Si₃Sr₂ (#63) | r2SCAN | formation energy -0.5 eV/atom
double perovskite Sr2AlTaO6 (Fm-3m) | r2SCAN+rVV10 | formation energy -3.4 eV/atom
B₄Ti₃Zn (#47) | r2SCAN | formation energy -0.9 eV/atom
AgO₆V₂ (#2) | HSE06 | formation energy -1.8 eV/atom
LuNiO₃ (#62) | r2SCAN+rVV10 | formation energy -2.6 eV/atom
KLaTe₂ (#166) | r2SCAN+rVV10 | formation energy -1.7 eV/atom
Zr6PdZn (Pm-3) | r2SCAN | formation energy -0.2 eV/atom
C₂Ta₂Zr (#166) | r2SCAN | formation energy -0.8 eV/atom
Sr7Mg16GaO24 (Fmm2) | r2SCAN | formation energy -2.8 eV/atom
Bi₄PbTe₇ (#164) | optB86b-vdW | formation energy -0.3 eV/atom [experiment: formation enthalpy = -223 kJ/mol]
Fe3Ir8 (C2/m) | r2SCAN | formation energy -0.1 eV/atom
Ag8BiCd16Ga7S32 (Cm) | r2SCANh | formation energy -0.7 eV/atom
LiN₂Nb (#62) | r2SCAN | formation energy -1.1 eV/atom
Ca₂MnO₄ (#142) | r2SCAN+U | formation energy -2.8 eV/atom
RbLi2AsSe4 (I-42m) | r2SCAN+rVV10 | formation energy -0.9 eV/atom
ErF₄Na (#141) | r2SCAN | formation energy -4.0 eV/atom